Calculated properties

According to r2SCAN+rVV10, C4H10Cl4S2Te (space group P21) has an electron density-of-states effective mass of 4.7 m₀, an effective density of states in the conduction band at 300 K of 2.6e+20 cm^-3, an energy offset of the second conduction band from the first of 0.00 eV, a m_h* of 3.7 m₀, a m_h* (DOS) of 4.9 m₀ and an effective density of states at the valence band edge at 300 K of 2.7e+20 cm^-3.
According to r2SCAN+rVV10, Ga2I3 (space group P21/c) has an electron density-of-states effective mass of 4.8 m₀, an effective density of states in the conduction band at 300 K of 2.7e+20 cm^-3, an energy offset of the second conduction band from the first of 0.00 eV, a m_h* of 1.2 m₀, a m_h* (DOS) of 2.2 m₀ and an effective density of states at the valence band edge at 300 K of 8.3e+19 cm^-3.
According to r²SCAN, Cs2PuTa3O12 (space group R-3m) has an electron density-of-states effective mass of 1.7 m₀, an effective density of states in the conduction band at 300 K of 5.6e+19 cm^-3, a CB1–CB2 separation within the CBM spin channel of 0.12 eV, a m_h* of 2.8 m₀, a m_h* (DOS) of 10 m₀ and an effective density of states at the valence band edge at 300 K of 8.3e+20 cm^-3.
At the r2SCAN+rVV10 level, Cs4Cl3F (space group Cmmm) shows an electron density-of-states effective mass of 0.42 m₀, an effective density of states in the conduction band at 300 K of 6.8e+18 cm^-3, an energy offset of the second conduction band from the first of 0.17 eV, a m_h* of 10 m₀, a m_h* (DOS) of 11 m₀ and an effective density of states at the valence band edge at 300 K of 9e+20 cm^-3.
According to r2SCAN+U, V4O5F7 (space group P1) has an electron density-of-states effective mass of 5.2 m₀, an effective density of states in the conduction band at 300 K of 3e+20 cm^-3, a CB1–CB2 separation within the CBM spin channel of 0.12 eV, a m_h* (DOS) of 25 m₀, an effective density of states at the valence band edge at 300 K of 3.2e+21 cm^-3 and a separation of the two highest valence bands in the VBM spin channel of 0.02 eV.
According to r²SCAN, filled skutterudite ThOs4P12 has an electron density-of-states effective mass of 4.8 m₀, an effective density of states in the conduction band at 300 K of 2.6e+20 cm^-3, an energy offset of the second conduction band from the first of 0.10 eV, a m_h* of 0.30 m₀, a m_h* (DOS) of 0.29 m₀ and an effective density of states at the valence band edge at 300 K of 3.9e+18 cm^-3.
At the r2SCAN+rVV10 level, CeYH2Br4 (space group P-6m2) shows an electron density-of-states effective mass of 28 m₀, an effective density of states in the conduction band at 300 K of 3.6e+21 cm^-3, a CB1–CB2 separation within the CBM spin channel of 0.00 eV, a m_h* (DOS) of 19 m₀, an effective density of states at the valence band edge at 300 K of 2.1e+21 cm^-3 and a separation of the two highest valence bands in the VBM spin channel of 0.00 eV.
At the r2SCAN+rVV10 level, Cs2TiTe3 (space group Cmcm) shows an electron density-of-states effective mass of 3.0 m₀, an effective density of states in the conduction band at 300 K of 1.3e+20 cm^-3, an energy offset of the second conduction band from the first of 0.49 eV, a m_h* of 0.48 m₀, a m_h* (DOS) of 1.8 m₀ and an effective density of states at the valence band edge at 300 K of 6.2e+19 cm^-3.
At the r2SCAN+rVV10 level, Tl2CeBr2Cl4 (space group C2/m) shows an electron density-of-states effective mass of 39 m₀, an effective density of states in the conduction band at 300 K of 6e+21 cm^-3, an energy offset of the second conduction band from the first of 0.16 eV, a m_h* of 2.3 m₀, a m_h* (DOS) of 4.5 m₀ and an effective density of states at the valence band edge at 300 K of 2.4e+20 cm^-3.
According to r2SCAN+rVV10, C15H15N3OS (space group P-1) has an electron density-of-states effective mass of 4.0 m₀, an effective density of states in the conduction band at 300 K of 2e+20 cm^-3, an energy offset of the second conduction band from the first of 0.01 eV, a m_h* of 18 m₀, a m_h* (DOS) of 13 m₀ and an effective density of states at the valence band edge at 300 K of 1.1e+21 cm^-3.
At the r2SCAN+U+rVV10 level, Na6MnBr6Cl2 (space group Fm-3m) shows an electron density-of-states effective mass of 1.9 m₀, an effective density of states in the conduction band at 300 K of 6.7e+19 cm^-3, a CB1–CB2 separation within the CBM spin channel of 0.00 eV, a m_h* of 2.3 m₀, a m_h* (DOS) of 3.0 m₀ and an effective density of states at the valence band edge at 300 K of 1.3e+20 cm^-3.
According to r2SCAN+rVV10, HgIn5Br6 (space group C2/m) has an electron density-of-states effective mass of 2.3 m₀, an effective density of states in the conduction band at 300 K of 9e+19 cm^-3, a CB1–CB2 separation within the CBM spin channel of 0.37 eV, a m_h* of 1.2 m₀, a m_h* (DOS) of 4.2 m₀ and an effective density of states at the valence band edge at 300 K of 2.2e+20 cm^-3.
According to r²SCAN, RbTlGeO3 (space group P-1) has an electron density-of-states effective mass of 0.77 m₀, an effective density of states in the conduction band at 300 K of 1.7e+19 cm^-3, an energy offset of the second conduction band from the first of 0.83 eV, a m_h* of 3.7 m₀, a m_h* (DOS) of 5.4 m₀ and an effective density of states at the valence band edge at 300 K of 3.1e+20 cm^-3.
According to r2SCAN+rVV10, C6H3ClF5N (space group P-1) has an electron density-of-states effective mass of 0.74 m₀, an effective density of states in the conduction band at 300 K of 1.6e+19 cm^-3, an energy offset of the second conduction band from the first of 0.68 eV, a m_h* of 8.3 m₀, a m_h* (DOS) of 7.9 m₀ and an effective density of states at the valence band edge at 300 K of 5.6e+20 cm^-3.
According to r²SCAN, KBa4Np3O12 (space group Im-3m) has an electron density-of-states effective mass of 14 m₀, an effective density of states in the conduction band at 300 K of 1.3e+21 cm^-3, a CB1–CB2 separation within the CBM spin channel of 0.00 eV, a m_h* of 43 m₀, a m_h* (DOS) of 22 m₀ and an effective density of states at the valence band edge at 300 K of 2.6e+21 cm^-3.
According to r2SCAN+rVV10, CsTlPaCl6 (space group P-31c) has an electron density-of-states effective mass of 7.9 m₀, an effective density of states in the conduction band at 300 K of 5.6e+20 cm^-3, a CB1–CB2 separation within the CBM spin channel of 0.00 eV, an energy of the opposite-spin conduction band minimum above the CBM of 0.18 eV, a m_h* (DOS) of 21 m₀ and an effective density of states at the valence band edge at 300 K of 2.4e+21 cm^-3.
At the r2SCAN+rVV10 level, CsKTl2Cl8 (space group I-4) shows an electron density-of-states effective mass of 0.80 m₀, an effective density of states in the conduction band at 300 K of 1.8e+19 cm^-3, an energy offset of the second conduction band from the first of 0.58 eV, a m_h* of 11 m₀, a m_h* (DOS) of 16 m₀ and an effective density of states at the valence band edge at 300 K of 1.6e+21 cm^-3.
At the r2SCAN+U level, Sr2NbVO6 (space group C2/m) shows an electron density-of-states effective mass of 2.0 m₀, an effective density of states in the conduction band at 300 K of 7.1e+19 cm^-3, a CB1–CB2 separation within the CBM spin channel of 0.36 eV, a m_h* of 4.4 m₀, a m_h* (DOS) of 11 m₀ and an effective density of states at the valence band edge at 300 K of 9.3e+20 cm^-3.
According to r2SCAN+U+rVV10, MoN2F5 (space group Immm) has an electron density-of-states effective mass of 5.0 m₀, an effective density of states in the conduction band at 300 K of 2.8e+20 cm^-3, a CB1–CB2 separation within the CBM spin channel of 0.68 eV, a m_h* of 19 m₀, a m_h* (DOS) of 14 m₀ and an effective density of states at the valence band edge at 300 K of 1.3e+21 cm^-3.
According to r2SCAN+rVV10, Na2ScGaBr6 (space group R3) has an electron density-of-states effective mass of 5.3 m₀, an effective density of states in the conduction band at 300 K of 3e+20 cm^-3, an energy offset of the second conduction band from the first of 0.05 eV, a m_h* of 2.7 m₀, a m_h* (DOS) of 4.1 m₀ and an effective density of states at the valence band edge at 300 K of 2.1e+20 cm^-3.
At the r²SCAN level, K3Pu(BO3)2 (space group C2/m) shows an electron density-of-states effective mass of 3.1 m₀, an effective density of states in the conduction band at 300 K of 1.3e+20 cm^-3, a CB1–CB2 separation within the CBM spin channel of 0.09 eV, an energy of the opposite-spin conduction band minimum above the CBM of 0.31 eV, a m_h* (DOS) of 24 m₀ and an effective density of states at the valence band edge at 300 K of 3e+21 cm^-3.
At the r2SCAN+rVV10 level, C14H14F3NO2 (space group P-1) shows an electron density-of-states effective mass of 6.2 m₀, an effective density of states in the conduction band at 300 K of 3.9e+20 cm^-3, an energy offset of the second conduction band from the first of 0.01 eV, a m_h* of 2.3 m₀, a m_h* (DOS) of 2.9 m₀ and an effective density of states at the valence band edge at 300 K of 1.2e+20 cm^-3.
According to r²SCAN, Ca2RhSnO6 (space group P21/c) has an electron density-of-states effective mass of 9.9 m₀, an effective density of states in the conduction band at 300 K of 7.9e+20 cm^-3, a CB1–CB2 separation within the CBM spin channel of 0.00 eV, a m_h* of 3.7 m₀, a m_h* (DOS) of 6.9 m₀ and an effective density of states at the valence band edge at 300 K of 4.6e+20 cm^-3.
At the r²SCAN level, RbLiWO4 (space group Cc) shows an electron density-of-states effective mass of 0.69 m₀, an effective density of states in the conduction band at 300 K of 1.4e+19 cm^-3, an energy offset of the second conduction band from the first of 0.28 eV, a m_h* of 8.5 m₀, a m_h* (DOS) of 11 m₀ and an effective density of states at the valence band edge at 300 K of 8.6e+20 cm^-3.
According to r2SCAN+rVV10, CsGdSe2 (space group R-3m) has an electron density-of-states effective mass of 0.97 m₀, an effective density of states in the conduction band at 300 K of 2.4e+19 cm^-3, a CB1–CB2 separation within the CBM spin channel of 0.27 eV, a m_h* of 0.84 m₀, a m_h* (DOS) of 1.6 m₀ and an effective density of states at the valence band edge at 300 K of 5e+19 cm^-3.
At the r²SCAN level, Sr5VN5 (space group Pbcm) shows an electron density-of-states effective mass of 0.56 m₀, an effective density of states in the conduction band at 300 K of 1.1e+19 cm^-3, an energy offset of the second conduction band from the first of 0.28 eV, a m_h* of 5.1 m₀, a m_h* (DOS) of 4.8 m₀ and an effective density of states at the valence band edge at 300 K of 2.6e+20 cm^-3.
According to r2SCAN+rVV10, Sr4PbCl10 (space group I4/m) has an electron density-of-states effective mass of 4.8 m₀, an effective density of states in the conduction band at 300 K of 2.6e+20 cm^-3, an energy offset of the second conduction band from the first of 0.00 eV, a m_h* of 2.9 m₀, a m_h* (DOS) of 4.5 m₀ and an effective density of states at the valence band edge at 300 K of 2.4e+20 cm^-3.
At the r²SCAN level, CrAsTe (space group P213) shows an electron density-of-states effective mass of 2.5 m₀, an effective density of states in the conduction band at 300 K of 9.9e+19 cm^-3, a CB1–CB2 separation within the CBM spin channel of 0.00 eV, an energy of the opposite-spin conduction band minimum above the CBM of 0.49 eV, a m_h* of 0.35 m₀ and a m_h* (DOS) of 1.2 m₀.
At the r2SCAN+rVV10 level, lead sulfide (space group P21/m) shows an electron density-of-states effective mass of 0.31 m₀, an effective density of states in the conduction band at 300 K of 4.3e+18 cm^-3, an energy offset of the second conduction band from the first of 0.72 eV, a m_h* of 0.35 m₀, a m_h* (DOS) of 0.67 m₀ and an effective density of states at the valence band edge at 300 K of 1.4e+19 cm^-3. When PbS (Fm-3m) is measured, the hole mass is 0.1 m_e.
At the r2SCAN+U level, strontium manganite (space group Pm-3m) shows an electron density-of-states effective mass of 3.5 m₀, an effective density of states in the conduction band at 300 K of 1.6e+20 cm^-3, a CB1–CB2 separation within the CBM spin channel of 0.00 eV, a m_h* of 1.8 m₀, a m_h* (DOS) of 5.1 m₀ and an effective density of states at the valence band edge at 300 K of 2.9e+20 cm^-3.
According to r²SCAN, BaSr(CO3)2 (space group C2/c) has an electron density-of-states effective mass of 1.7 m₀, an effective density of states in the conduction band at 300 K of 5.4e+19 cm^-3, an energy offset of the second conduction band from the first of 0.29 eV, a m_h* of 3.2 m₀, a m_h* (DOS) of 4.1 m₀ and an effective density of states at the valence band edge at 300 K of 2e+20 cm^-3.
At the r²SCAN level, La4Au2O9 (space group Pbcn) shows an electron density-of-states effective mass of 2.6 m₀, an effective density of states in the conduction band at 300 K of 1e+20 cm^-3, an energy offset of the second conduction band from the first of 0.01 eV, a m_h* of 3.2 m₀, a m_h* (DOS) of 4.6 m₀ and an effective density of states at the valence band edge at 300 K of 2.5e+20 cm^-3.